{"compound": "pair of bare Cu(111) and, as its reference, amorphous SiO2 with 4.1 OH/nm²", "system": "initial uptake of HfI4 after the inhibitor pyridine (100 Pa; a full layer wherever it stays), precursor pressure of 10 Pa", "method": "transition-state theory on r2SCAN+rVV10 (no better than guessing on published processes)", "remark": "this method missed its lab check on sticking probabilities; first steps on ideal surfaces, not a film's selectivity; one patch of a glass that a learned potential made; the limits are for a further step that takes 1 s or no time; the reference surface relaxed to a lower form; the slab has a lower form; this approach missed its lab check on selectivity; uptake on Cu(111) is rough", "lower limit of log10 of the uptake-rate ratio Cu(111)/SiO2 at 150 °C": -19.1, "lower limit of log10 of the uptake-rate ratio Cu(111)/SiO2 at 250 °C": -18.7, "upper limit of log10 of the uptake rate on Cu(111) over that on SiO2 at 150 °C": -9.5, "upper limit of log10 of the uptake rate on Cu(111) over that on SiO2 at 250 °C": -8.7}